Computed values

Crystal, Space group, Case, Method, Result
InGdSe2, "R-3m, no. 166", -, DFT-r2SCAN, hole mass (harmonic mean over directions) 0.214 m_e; largest spin moment on one atom 6.774 μB
alpha-perfluoromethane, -, ε_biax = +1.5% in the (001) plane, G0W0+BSE, binding energy of the lowest direct exciton 3.633 eV; energy of the lowest bright exciton 12.01 eV; refractive index at 589 nm with excitons 1.292